Formula & Space group & System & Theory & Remark & Substitution energy [eV] \\
\hline
Cr3Si-type trimolybdenum silicide & - & Re incorporated on the Si sublattice, 1-in-8 replacement & r2SCAN+SOC & - & 2.2 \\
chalcopyrite cadmium germanium diarsenide & - & Te incorporated on the As sublattice, 1-in-16 replacement & DFT-PBEsol & - & 0.4 \\
CV2 & #164 & In incorporated on the vanadium sublattice, 1-in-18 replacement & r2SCAN+SOC & doubtful: it includes the strain energy of another functional's geometry & 3.3 \\
ordered Mg0.2Cd0.8S0.6Se0.4 & #8 & Bi incorporated on the Cd sublattice (next to 4 Se), 1-in-12 replacement & hybrid DFT (HSE06) & doubtful: it includes the strain energy of another functional's geometry & 2.5 \\
MgCu2SiS2Se2 & C2 & P substituting for S, 1 in 8 & hybrid DFT (HSE06) & doubtful: it includes the strain energy of another functional's geometry & 2.0 \\
LaYSbBi & #160 & Se incorporated on the Sb sublattice, 1-in-7 replacement & WC & doubtful: it includes the strain energy of another functional's geometry & -1.7 \\
Hf2PtS6 & P-3m1 & As substituting for S (site 3 of 3), 1 in 24 & r2SCAN+rVV10 & - & 3.1 \\
Ca3Sb2S4Te2 & #166 & P incorporated on the S sublattice (next to 3 Ca and 3 Sb), 1-in-16 replacement & BEEF-vdW & - & 2.1 \\
lead diselenide (PbSe2) & #140 & Mg incorporated on the Pb sublattice, 1-in-8 replacement & PET-OMat-S (machine-learned potential) & - & -0.7 \\
cubic antiperovskite ZnNi3N & - & O incorporated on the N sublattice, 1-in-8 replacement & DFT-PBEsol & - & -0.4 \\
CaIrO3-type magnesium metagermanate & - & Sn incorporated on the Mg sublattice, 1-in-6 replacement & DFT (LDA) & doubtful: it includes the strain energy of another functional's geometry & 5.1 \\
Cd3HgZn4S8 & Pm & Li substituting for Zn (site 1 of 4), 1 in 8 & r2SCAN+rVV10 & - & 0.4 \\